ωB97M-V//ωB97X-D3(BJ) predicts that the gas-phase protolysis Rh(CH2CHCHCH2)Cp + PH3 → Rh(CH2CHCHCH2)(PH2) + CpH has a quantum tunnelling correction factor at 100 °C from the Eckart model for the highest transition state of 1, a quantum tunnelling correction factor at 200 °C from the Eckart model for the highest transition state of 1, a quantum tunnelling correction factor at 300 °C from the Eckart model for the highest transition state of 1 and a quantum tunnelling correction factor at 400 °C from the Eckart model for the highest transition state of 1.
r2SCAN-D4/SMD//B3LYP-D4 predicts that HCl-induced splitting of Zr(OH)<sub>2</sub>F-OZr(OH)<sub>3</sub> (ZrO<sub>2</sub> model cluster) at its Zr–O bond under aqueous conditions (via initial addition of the incoming ligand to the metal, 1 M etchant as a preformed complex, 3 added explicit waters) (remark: this method missed its lab check; the metal has fewer neighbors than in many solids, so may react far more easily than its film; the metal may hold too few waters; ωB97M-V's barriers on metals are below measured ones; forms with a further bridge, which can be much lower, were left out) has an activation free energy at 25 °C (largest rise from the reactants or any earlier minimum, on or off the pathway) of 53.2 kJ/mol and a log10 of the Eyring rate constant per bond (s⁻¹) at 25 °C and 1 M preassociated etchant of 3.5.
RPBE//rev-vdW-DF2 predicts that the reaction Ru(CH2CHCH2)2(cod)* → Ru(CH2CHCH2)(CH2CHCH)(cod)* + H* on Ru(0001) precovered with 1.9 CH2CHCH2 per nm² (1.59 nm² cell, cod: 1,5-cyclooctadiene) has a transition-state destabilisation relative to the clean surface, both energies referenced to the gas (positive = less stable) of 0.43 eV.
r2SCAN+rVV10 predicts that aniline adsorbed on β-Si3N4(10-10) with 4.5 NH2 and 4.5 NH per nm² (non-dissociative adsorption, θ = 0.76 nm⁻²) has a shortest hydrogen bond (N-H···N), adsorbate H to acceptor of 2.20 Å and a largest N-H bond length change, adsorbed minus free molecule of 0.010 Å.
r2SCAN+rVV10 predicts that a free-standing (110) film of 6 cation layers cut from rutile (P42/mnm) TiO2 (2×1 cell, bare, doped with 2 Y for Ti and 1 O vacancy per 38 Å² cell, dopants in the second cation layer) (remark: this method missed its lab check) has an energy of segregation from the film centre (negative if exothermic) of -0.234 eV per Y.
r2SCAN ΔSCF on r2SCAN+rVV10 geometries predicts that a surface Zr atom (bonded to 6 O, and to Cl of the adsorbate; 1.4 Å below the adsorbate-free surface's top heavy atom) beside intact adsorbed Cl2 on pristine (-111) facet of m-ZrO<sub>2</sub> (adsorbed at a surface density of 0.75 × 10¹⁴ per cm²) (remark: its lab check passed, but had no case like this; its calibration, in a metal, may not carry over; at best metastable, as a reacted form is lower; less sure for a transition metal in a compound) has a Zr 3d5/2 BE (vs. E<sub>vac</sub> of the adsorbate-free surface, one-point calibration to experiment) of 186.74 eV.
transition-state theory on rev-vdW-DF2 with r2SCAN+rVV10's prefactor predicts that a single C adatom on monolayer WS2 (remark: the same calculation in r2SCAN+rVV10 missed its lab check on barriers; assumes that the spin changes freely along the path) has a hopping rate per path in the easiest direction at 25 °C of 15000 s⁻¹, a hopping rate per path in the easiest direction at 100 °C of 680000 s⁻¹, a hopping rate per path in the easiest direction at 250 °C of 5.2e+07 s⁻¹ and a hopping rate per path in the easiest direction at 400 °C of 5.8e+08 s⁻¹.
HSE06 on r2SCAN+rVV10 geometries gives rock salt GaN with Li on 4.17% of the cation sites and P on 4.17% of the cation sites (stress-free, one quasi-random Ga44Li2P2N48 cell) (remark: not checked against measurements) a VBM relative to wurtzite, aligned at the anions of -0.10 eV and a LUMO level relative to the wurtzite phase's LUMO, aligned at the anions of -0.83 eV.
r2SCAN ΔSCF on r2SCAN+rVV10 geometries predicts that an N atom (in C10H31N5Ta; bonded to H, 2 C and Ta) of reacted Ta(NMe2)5 (turned into C10H31N5Ta (with H from the slab, on O)) on (101)-oriented α-cristobalite SiO<sub>2</sub> with a single-silanol surface concentration of 4.9 × 10¹⁴ cm⁻² (adsorbed at a surface density of 0.61 × 10¹⁴ per cm²) (remark: not checked against measurements; other products may be lower) has a N 1s core-level shift vs. N bonded to 2 C and Ta in gas-phase Ta(NMe2)5, averaged over 5 such atoms of 2.24 eV, an initial-state N 1s binding energy shift vs. N bonded to 2 C and Ta in gas-phase Ta(NMe2)5, mean of 5 such atoms of 2.17 eV and a final-state component of the N 1s XPS shift relative to N with 2 C and Ta neighbors in gaseous pentakis(dimethylamido)tantalum, a mean over 5 such atoms of 0.07 eV.
r2SCAN with semicore states gives an In atom (bonded to 5 O at 2.03 to 2.18 Å) in non-crystalline In–Ga–Zn oxide with [In]:[Ga]:[Zn] = 1:4:1 (quenched, defect-free, sample ID 6) (remark: such values missed their lab check, which had only other elements; a learned potential made the glass) a C_Q(¹¹⁵In) of 146 MHz.
HSE06 on r2SCAN geometries gives an O atom (bonded to 3 In and 1 Zn; 3.25 Å from the defect) at an O vacancy holding two H (charge 0; as two H on metals; the missing O was bonded to 4 In; nearest metals In at 2.1 Å, In at 2.3 Å, In at 2.4 Å, In at 2.8 Å and Zn at 3.7 Å) in amorphous In-Zn-O with In:Zn = 2:1 (remark: such values missed their lab check; a learned potential made the glass) a nuclear quadrupole coupling constant C_Q of ¹⁷O of 2.81 MHz.
rev-vdW-DF2 predicts that atomic F adsorbed on Al/Cu-terminated η2-CuAl(001) (axes b < c < a) has a change in zero-point vibrational energy (ZPVE) upon adsorption of 0.05 eV, a net atoms-in-molecules (AIM) charge of the adsorbate of -0.90 e, an adsorbate-induced work function change, one adsorbate per 1.23 nm² of 0.42 eV and a highest-frequency harmonic mode of the adsorbate of 566 1/cm.